Computed values

Formula & Symmetry & Method & V/N [Å^3/atom] \\
\hline
ordered CaPdSn₀.₅Ge₁.₅ & Cm, no. 8 & DFT-PBEsol & 19.7 \\